{"formula": "Fe2Co3Au3", "sg": "P4mm", "xc": "r2SCAN", "DOS within ~0.2 eV of EF [states/eV per atom]": 0.607, "spin polarization near the Fermi level [%]": -62.39, "maximum spin magnetic moment on a single atom [μ_B]": 3.243}